First-principles data

With r²SCAN+rVV10, we obtain for the reaction O-H* + AsCl3 → O-AsCl2* + HCl (first ligand exchange) on (101) face of α-cristobalite (SiO₂) bearing 4.9 single silanols (≡Si–OH) per square nanometre (periodic cell with a 1.63 nm² cross section) (remark: charges from the smooth valence density) a net charge on the reacting O atom from Bader analysis of the transition state of -1.43 e, a net charge on the reacting H atom from Bader analysis of the transition state of 0.71 e, a net charge on the reacting As atom from Bader analysis of the transition state of 1.42 e and a net charge on the reacting Cl atom from Bader analysis of the transition state of -0.57 e.